DFT results

When the (100) surface of Ba2TaMoO6 [Fm-3m] (ending in TaMoO4 over Ba2O2, from the bulk band edges) is calculated with r2SCAN+U, the electron affinity (EA) is 2.44 eV. When the rhombohedral Sr₆Ni₅O₁₅ (112̄0) surface [R32, No. 155] (top layer 3 Sr, then 3 O, from the bulk band edges) is calculated with HSE06, the electron affinity (EA) is 2.30 eV.